compound, symmetry, case, method, result
Au5Y2P2, "P4/mmm, No. 123", -, PET-OMat-S (machine-learned potential), lowest optical phonon frequency at Γ (imaginary shown as negative) -35.39 cm-1
GaAlSb2, P63mc, -, rev-vdW-DF2, electronic density of states near the Fermi level (within about 0.2 eV) 0.360 states/eV per atom
CoLa2SiGe, "Cm, No. 8", -1.6% uniaxial deformation along [100], PET-OMat-S (machine-learned potential), V/N 23 A^3/atom
GaPtMg2O6, "R3, No. 146", -, SevenNet-l3i5 (machine-learned potential), V/N 11 A^3/atom